{"formula": "wet chemical oxidation of the Si-Ge bond in SiGe (cluster model SiH2(GeH3)-GeH3) by aqueous Cl2", "case": "single-step oxidation in 1 M etchant, 3 extra water molecules treated explicitly", "xc": "LC-ωPBE-D3(BJ)/SMD//B3LYP-D4", "remark": "this method missed its lab check", "Gibbs energy of the reactant complex relative to the separated reactants (25 °C) [kJ/mol]": 28.2, "Gibbs energy of the transition state relative to the separated reactants (Si-Cl forms, Ge-Cl forms, Si-Ge breaks and Cl-Cl breaks, 25 °C) [kJ/mol]": 120.6, "Gibbs energy of the product complex relative to the separated reactants (25 °C) [kJ/mol]": -321.9}
{"formula": "AlH(CH3) adsorbed on the Al/Ni-terminated (110) surface of NiAl precovered with 3.0 Me-amd per nm²", "case": "1.64 nm² cell, Me-amd: N,N'-dimethylacetamidinate", "xc": "rev-vdW-DF2", "remark": "this method missed its lab check on clean surfaces", "formation energy (against Al(s) and CH4(g)) [eV]": -0.41}
{"formula": "a single Au adatom at a close-packed step of Pt(100)", "xc": "r2SCAN+rVV10", "remark": "the program warned about an electronic state", "energy at the step's foot relative to the terrace [eV]": -0.117}
{"formula": "NH3 on ruthenium(10-15) with a chd precoverage of 1.2 per nm²", "case": "1.69 nm² cell, chd: 1,3-cyclohexadiene", "xc": "rev-vdW-DF2", "remark": "this method missed its lab check on clean surfaces", "adsorption energy (negative if bound) [eV]": -1.08}
{"formula": "Ta2Si", "sg": "I4/mcm", "case": "free-standing 1.76 nm thick (101) film, 27 atomic layers, both faces Ta-terminated and cut 0.34 Å above the next Si layer", "xc": "PBEsol on rescaled r2SCAN geometries", "remark": "not checked against measurements", "excess energy over the bulk crystal (0 K) [eV/atom]": 0.322, "excess energy per nominal surface area (0 K) [J/m²]": 2.85}
{"formula": "I41/amd TiO2 (anatase) as a freestanding (101) slab 6 cation layers thick", "case": "bare 2×1 supercell of 39 Å² with 1 Si substituting for Ti, dopants at mid-film", "xc": "one-shot HSE06 on r2SCAN+rVV10 orbitals and geometries", "remark": "not checked against measurements; one-shot gaps come out too wide in this compound; the k-mesh can miss a band edge", "electron affinity (mean of both faces) [eV]": 4.17, "calculated band gap (counting any surface states) [eV]": 4.14}
{"formula": "α-cristobalite SiO2(101) surface with 4.9 single silanol groups/nm²", "case": "reaction O-AlEt2* + H → O-AlEt* + C2H6 (ligand's removal by a hydrogen atom; following O-H* + AlEt3 → O-AlEt2* + C2H6; the grafted Al is bonded to one O and one OH of the surface), cell area 1.63 nm²", "xc": "transition-state theory on HSE06-D3(BJ)//r2SCAN+rVV10", "remark": "not checked against measurements", "log10 of the rate of crossing the barrier in s⁻¹ (from the gas at 1 Torr, per free site, 100 °C)": -7.1, "log10 of the rate of crossing the barrier in s⁻¹ (from the gas at 1 Torr, per free site, 200 °C)": -4.4, "log10 of the rate of crossing the barrier in s⁻¹ (from the gas at 1 Torr, per free site, 300 °C)": -2.6, "log10 of the rate of crossing the barrier in s⁻¹ (from the gas at 1 Torr, per free site, 400 °C)": -1.4}
{"formula": "Al(C2H5)3F adsorbate on the Al/Ru-terminated RuAl(110) facet", "xc": "rev-vdW-DF2", "remark": "a bond is so stretched that an adsorbate may be little more than its pieces; some starts fell apart, so it may be short-lived", "net Bader charge on the adsorbate [e]": -0.07, "work function change on adsorption (one adsorbate per 1.01 nm²) [eV]": -0.27, "highest harmonic wavenumber of the adsorbate [cm-1]": 3005}
{"formula": "reaction CH2CO* → CH2* + CO* on Si-terminated MnP-type RhSi(011) (b < a < c) with 15.2 Si per nm² preadsorbed", "case": "supercell area of 1.58 nm²", "xc": "optB88-vdW//rev-vdW-DF2", "remark": "the same calculation in rev-vdW-DF2 missed its lab check on clean surfaces' barriers; the clean surface was searched harder than the layer", "energy of the transition state less that on the clean surface, both relative to the gas [eV]": 0.70}
{"formula": "anatase TiO2 supercell of 16 formula units with 1 Zn substituting for Ti and 2 F for O", "case": "most stable ordering identified (P-4m2), optimized at zero stress", "xc": "DFT (PBEsol)", "remark": "not checked against measurements", "lowest zone-center optical phonon (48-atom cell, no LO-TO splitting) [cm-1]": 68, "highest zone-center optical phonon (48-atom cell, no LO-TO splitting) [cm-1]": 868}
{"formula": "PTa", "sg": "I41md, #109", "case": "unsupported (001) film with a thickness of 0.57 nm, made, asymmetric slab of 4 atomic layers, ordered N adlayer (9 atoms/nm²) on the Ta-terminated top surface, 300 K, transport along the lower-conductivity in-plane <100> direction", "xc": "r2SCAN meta-GGA", "remark": "not checked against measurements; for the clean film: magnetic here, unlike the bulk, perhaps spuriously; for the clean film: functionals differ widely on its moments", "ratio to the clean film's ballistic conductance (along the same crystal direction)": 1.87}
{"formula": "the aqueous oxidation of the In-P bond of In(OH)2(H2O)-PH2 (a cluster model of InP) by Br2", "case": "3 further explicit waters, etchant at 1 mol/L, multistep oxidation", "xc": "B3LYP-D4/C-PCM", "remark": "this method missed its lab check; rough, as its top isn't a saddle; the metal has fewer neighbors than in many solids, so may react far more easily than its film; the metal may hold too few waters; ωB97M-V's barriers on metals are below measured ones", "Gibbs energy rise at 25 °C (between the two points that set ωB97M-V's barrier) [kJ/mol]": 14.4}
{"formula": "pristine Al(111)", "case": "ordered monolayer of the carboxylic acid C7H6O2 (R-COOH → RCOO* + ½ H2, R = phenyl), 4.84 molecules/nm², 2 per cell", "xc": "rev-vdW-DF2", "remark": "not checked against measurements; a thicker slab binds a little more weakly", "reaction energy per molecule (from the uncoated surface and the gas, negative if favourable) [eV]": -2.14, "reaction energy per area (from the uncoated surface and the gas, negative if favourable) [eV/nm²]": -10.4}
{"formula": "TiN(001)–amorphous HfO2–TiN(001) junction", "case": "O atom (bonded to 2 Hf at 1.92 to 2.01 Å with an angle of 130°; 2.6 Å from the defect's centre; 4.2 Å into the amorphous HfO2 from the electrode's outer plane) at F on O's site (2.0 Å into the amorphous HfO2 from the electrode's outer plane) in a stack", "xc": "LAK ΔSCF on r2SCAN geometries", "remark": "atoms' shifts narrowly missed their lab check; one small model of the interface; the stack has a lower, rebuilt form; the oxide's binding energies are probably too high", "core-level O 1s binding energy (from the Fermi level, calibrated to one measured line) [eV]": 531.01}
{"formula": "zinc-blende ZnS(110) with 1 ML of H2S (one per surface Zn), one-third dissociated into SH and H", "case": "band of the S-H stretch of SH bonded to Hf and Zn (2 modes per cell) at the reacting site after the step S-H* + HfCl4 → S-HfCl3* + HCl, 1.2 nm² surface cell", "xc": "rev-vdW-DF2", "remark": "the product may have lower forms", "harmonic wavenumber (intensity-weighted mean) [cm-1]": 2569}
{"formula": "β-Ga2O3", "sg": "C2/m", "case": "Al on Ga's site next to Be on Ga's site, charge +1, spin 1, on the Ga site with 4 O at a mean 1.84 Å and the Ga site with 6 O at a mean 2.00 Å, about C1 symmetry, nucleus: Ga with 6 O at 1.91 to 2.18 Å, 2.18 Å from the atom with the most spin", "xc": "DD-PBE0 on HSE06 geometries", "quadrupole coupling eQVzz/h of ⁶⁹Ga [MHz]": 27.8, "net spin on the atom (in its Voronoi cell) [electrons]": -0.005}
{"formula": "the aqueous equilibrium [Ge(OH)6]²⁻ + C2H4O3 ⇌ [Ge(C2H2O3)(OH)4]²⁻ + 2 H2O", "case": "ligand, in any protonation state: glycolate", "xc": "DLPNO-CCSD(T)/CBS//B3LYP-D4 plus ωB97M-V/SMD solvation with no outer waters", "remark": "not checked against measurements, and ωB97M-V/SMD's mean absolute error on binding constants is 9.3 log units", "log10 of the equilibrium constant at 25 °C": 16.3}
{"formula": "amorphous InGaZnO4 (a-InGaZnO4)", "case": "O atom (bonded to 2 In and 1 Ga; 2.96 Å from the defect) at an O vacancy with one H 3.5 Å away (charge -1; as H on metal; the missing O was bonded to 3 In and 1 Zn; the metals nearest to the vacant site are Zn at 1.5 Å, Zn at 1.7 Å, Zn at 1.8 Å, Zn at 2.4 Å and Zn at 3.2 Å)", "xc": "HSE06 on r2SCAN geometries", "remark": "such values missed their lab check; a learned potential made the glass; metals trap two of the electrons, and in HSE06 such forms are almost never as stable as charge +1; includes a lasting rearrangement of the glass", "quadrupole coupling C_Q of ¹⁷O [MHz]": 3.43}
{"formula": "tetragonal SrTiO3(001) exposing a bare TiO2 surface plane", "case": "etch step ClF3(g) → Cl (on 2 O) + 3 F (each on 1 Ti) (ClF3 breaking its Cl-F bond), 1.21 nm² supercell", "xc": "transition-state theory on r2SCAN+rVV10", "remark": "not checked against measurements; a lower path may exist", "log10 of the rate constant of crossing the barrier in s⁻¹ (from the adsorbed state, 25 °C)": 10.3, "log10 of the rate constant of crossing the barrier in s⁻¹ (from the adsorbed state, 250 °C)": 11.1, "log10 of the rate constant of crossing the barrier in s⁻¹ (from the adsorbed state, 600 °C)": 11.6}
{"formula": "the reaction Al(C2H5)3* → Al(C2H5)2* + C2H5* on Al/Co-terminated CoAl(110) precovered with 4.4 Cl per nm²", "case": "0.91 nm² cell", "xc": "rev-vdW-DF2", "remark": "the saddle has no imaginary mode on a rigid slab; the layer rearranges into a higher form than its reference, and a lower one may exist", "Al-C distance in the transition state (breaking bond) [Å]": 2.62, "net Bader charge on the adsorbate in the transition state [e]": 0.23, "zero-point correction to the forward barrier [eV]": -0.02}
{"formula": "ordered Hf0.5Zr0.5O2", "sg": "Pc, #7", "case": "C–F defect pair (CO–FO), polar orthorhombic phase, Hf and Zr in alternate (001) planes, charge -2, spin 1/2, on the O site with 1 Hf and 2 Zr at a mean 2.11 Å and the O site with 2 Hf and 2 Zr at a mean 2.19 Å, about C1 symmetry, nucleus: C with 2 Zr at 2.09 to 2.15 Å and 2 Hf at 2.12 to 2.14 Å, part of the defect, 4.67 Å from the atom with the most spin", "xc": "HSE06 hybrid DFT", "isotropic ¹³C hyperfine coupling a [MHz]": -0.07, "axial ¹³C hyperfine coupling b (A∥ = a + 2b) [MHz]": 0.14, "net spin on the atom (in its Voronoi cell) [electrons]": 0.000}
{"formula": "AsB", "sg": "F-43m, #216", "case": "N solute atom at an As lattice site, coherent TB on (111),, rotational twin, defect charge q = 0", "xc": "r2SCAN (VASP)", "remark": "not checked against measurements", "segregation energy (on the site nearest the fault plane, negative if bound) [eV]": 0.099, "segregation energy (on the lowest site near the fault, negative if bound) [eV]": 0.003}
{"formula": "otherwise H-saturated Ge(001)(2×1)", "case": "reaction SnH2* → Sn* + H2(g) (elimination from an adsorbed fragment; the group's H leaves with one of its own H atoms) bridging neighbouring atoms of two dimers in one row (Ge and Ge), 2.56 nm² supercell", "xc": "HSE06-D3(BJ)//r2SCAN+rVV10", "remark": "not checked against measurements", "reaction energy (to the separated products) [eV]": 0.07, "reaction energy (to the adsorbed products, before desorption) [eV]": 0.37}
{"formula": "dissociation equilibrium [Sc(C3H3O4)(H2O)5]²⁺ ⇄ H⁺ + [Sc(C3H2O4)(H2O)4]⁺ + H2O in aqueous medium", "case": "ligand, in any protonation state: malonate", "xc": "DLPNO-CCSD(T)/CBS//B3LYP-D4 plus ωB97M-V/SMD solvation with no outer waters and a literature proton hydration energy", "remark": "the same calculation in ωB97M-V/SMD missed its lab check; the method's mean absolute error on like measurements is 4.4 log units", "pKa at 25 °C": -3.0}